compound, space group, case, method, remark, result
rhombohedral ordered Ge0.2Si0.8C, R3m, on the lattice of SnSi4C5, DFT-PBE, -, average distance from each atom to its closest neighbor 1.950 angstrom; mean distance d_avg of the 4 nearest atoms from the Ge site 2.003 angstrom
trigonal Al3SbAs2, P3m1, -, DFT-PBE, -, volume 25.7 Å³ per atom
PdAuSn8, C222, +1.6% uniaxial strain along [010], DFT-PBEsol, -, longest Pd bond length in the first coordination shell 2.795 angstrom; mean transverse strain ε_trans -0.659 %
InAl3Sb4, Pm, at 0.5 GPa, DFT (LDA), doubtful, electron band mass 0.15 m₀
hexagonal VHfN2, P-6m2, +1.2% biaxial strain in the (0001) plane, PW91, -, "near-Fermi-level density of states (DOS, window half-width ≈ 0.2 eV) 0.505 states/eV per atom; ⟨vF⟩ 3.152 10⁵ m/s"
V2MoO8, -, "sheet, +1% uniaxial strain along a shortest lattice vector", DFT-PBEsol, -, electron band mass 0.87 m₀
wurtzite boron monoarsenide, P6_3mc, -, DFT-PBE, -, static dielectric constant 9.8
hexagonal GaLiC, P6_3/mmc, -, MACE-MPA-0 (machine-learned potential), -, wavenumber of the lowest-lying optical phonon at the Brillouin zone centre (negative if imaginary) -88.23 cm⁻¹
rhombohedral VAuO2, R-3m, +0.75% uniaxial strain along [0001], PBE+D3(BJ), -, cell length a 2.812 angstrom; crystal density 8.668 g/cm³; average distance from each atom to its closest neighbor 2.151 angstrom; minimum first-shell distance around O 1.931 angstrom; longest O bond length in the first coordination shell 1.931 angstrom; mean transverse strain ε_trans -0.028 %
hexagonal ordered W0.5Mo0.5Te2, P-6m2, -1.5% biaxial strain in the (0001) plane, DFT-r2SCAN, -, calculated minimum direct energy gap 1.094 eV
tetragonal FeTiLa2O6, P4/mmm, -, DFT-PBE, -, magnetic moment per atom 0.32 μ_B/atom
monoclinic SnGe3Si2N8, Pm, -, DFT-PBEsol, -, volume 12.4 Å³ per atom
trigonal ordered HgS0.5Se0.5, P3m1, -, DFT-PBE, without LO-TO splitting, highest optical phonon frequency at Γ 226 cm⁻¹
trigonal Nb2TiCN2, P-3m1, -, DFT-PBE, -, volume 10.6 Å³ per atom
orthorhombic NaNSe2, Imm2, -, DFT-PBE, -, volume 29.0 Å³ per atom
orthorhombic ordered InTe0.5S0.5, Ima2, -, PET-OMat-S (machine-learned potential), without LO-TO splitting, highest optical phonon frequency at Γ 283 cm⁻¹